[RPBE] iridium [Fm-3m, #225], hop of a single Mo impurity into an adjacent Ir vacancy, 2.72 Å hop along (0, 0.5, 0.5) in fractional coordinates (remark: not checked against measurements; not relaxed in its magnetic state): energy barrier = 2.70 eV
[RPBE] ruthenium [P63/mmc, #194], hop of a single Pt impurity into an adjacent Ru vacancy, 2.7 Å hop along (1, 1, 0) in fractional coordinates (remark: not checked against measurements): energy barrier = 2.03 eV
[DFT (PBEsol)] calcium monosilicide [Cmcm, #63], single Ca self-diffusion hop by the vacancy mechanism, 3.83 Å hop along (-0.5, -0.22, -0.5) in fractional coordinates (remark: not checked against measurements): energy barrier = 1.22 eV
[r2SCAN meta-GGA] HfAl [Cmcm], jump of one host Hf atom into a neighboring Hf vacancy, 3.25 Å jump with fractional vector 1, 0, 0 (remark: not checked against measurements): energy barrier = 2.62 eV
[RPBE] palladium silicide [P-62m, #189], single Si self-diffusion hop by the vacancy mechanism, 3.5 Å hop between symmetry-equivalent Si sites (Wyckoff 1b), jump vector (0, 0, 1) in fractional coordinates (remark: not checked against measurements; the crystal distorts easily, so it may depend on the cell; may depend on the cell's size; another atom leaves its site on the way): energy barrier = 2.11 eV
[RPBE] niobium [Im-3m, #229], hop of a single Cr impurity into an adjacent Nb vacancy, 2.86 Å hop along (0.5, 0.5, 0.5) in fractional coordinates (remark: not checked against measurements): energy barrier = 0.81 eV
[DFT (PBEsol)] Ag [Fm-3m], jump of one solute Rh atom into a neighboring Ag vacancy, 2.9 Å jump with fractional vector 0, 0.5, 0.5 (remark: not checked against measurements): energy barrier = 1.22 eV
[DFT (PBEsol)] Ni2Al3 [P-3m1, #164], single Al self-diffusion hop by the vacancy mechanism, 2.73 Å hop from the Al 2d site to a symmetry-equivalent site, Δr = (0.33, 0.67, -0.3) in fractional coordinates (remark: not checked against measurements): energy barrier = 0.54 eV
[r2SCAN meta-GGA] tungsten [Im-3m, #229], hop of a single In impurity into an adjacent W vacancy, 2.74 Å hop along (0.5, 0.5, 0.5) in fractional coordinates (remark: not checked against measurements): energy barrier = 0.52 eV
[RPBE] gold [Fm-3m, #225], hop of a single Zr impurity into an adjacent Au vacancy, 2.92 Å hop along (0, 0.5, 0.5) in fractional coordinates (remark: not checked against measurements; may depend on the cell's size): energy barrier = 0.96 eV
[RPBE] lanthanum disilicide [I41/amd, #141], single Si self-diffusion hop by the vacancy mechanism, 2.44 Å hop along (-0.5, 0, 0.08) in fractional coordinates (remark: not checked against measurements): energy barrier = 0.40 eV
[RPBE] LiAl [Fd-3m], jump of one host Al atom into a neighboring Al vacancy, 2.75 Å jump with fractional vector -0.25, 0.25, 0.25 (remark: not checked against measurements): energy barrier = 0.82 eV